Simulation summary

We ran r2SCAN on an O vacancy–NH complex near the amorphous SiO2/amorphous InGaZnO4 interface (model 2) (1.3 Å into the a-InGaZnO4 from interface 2) (remark: one site in one model; the passivant doesn't stay bonded at the defect; this method missed its lab check) and found that its length of the O-H bond, charge +6 is 0.970 angstrom, its ν̃_harm(O-H), charge state +6 is 3678 cm⁻¹, its anharmonic oxygen-hydrogen stretching wavenumber, charge +6 is 3493 cm⁻¹, its harmonic O–²H stretching frequency, charge state +6 is 2677 cm⁻¹ and its anharmonic O-deuterium stretching vibrational frequency in the +6 charge state is 2579 cm⁻¹.
When a V_O–H complex near the a-Al2O3/β-Ga2O3(-201) interface (0.7 Å into the a-Al2O3 from interface 2) is calculated with r2SCAN (remark: one site in one model; the passivant doesn't stay bonded at the defect; its depth differs with its charge; this method missed its lab check), the length of the O-H bond, charge +3 is 0.976 angstrom, the ν̃_harm(O-H), charge state +3 is 3587 cm⁻¹, the anharmonic oxygen-hydrogen stretching wavenumber, charge +3 is 3408 cm⁻¹, the harmonic O–²H stretching frequency, charge state +3 is 2611 cm⁻¹ and the anharmonic O-deuterium stretching vibrational frequency in the +3 charge state is 2516 cm⁻¹.